Calculated properties

compound	symmetry	system	functional	work function φ [eV]	experiment
La4PtTe2S	P2/m	(10-1) surface, ending in La2TeS over La	r2SCAN+rVV10	2.50	-
Pt2NiGe	Fmmm	(111) surface, ending in Ni over PtGe	DFT-r2SCAN	5.08	-
Ba₅Al₅Sn	P6̄m2, #187	(0001) slab, top layer BaSn, then Ba	DFT-r2SCAN	2.80	-
TiMoC₂	R3̄m, #166	(101̄1) slab, top layer half a plane of C, then Ti	DFT-r2SCAN	4.16	-
TaPd	P4/nmm, #129	(101) slab, top layer Ta, then Pd	DFT-r2SCAN	3.80	-
dhcp lanthanum metal	P6₃/mmc, #194	(101̄0) slab, top layer half a plane of La, then La	DFT-r2SCAN	2.88	La (α, hexagonal, P63/mmc): work function = 3.5 eV
TaW	Pm-3m	(111) surface, ending in Ta over W	DFT-r2SCAN	3.81	-
WCo₇	P6̄m2, #187	(101̄1) slab, top layer 2 Co, then 2 Co and WCo	DFT-r2SCAN	4.56	-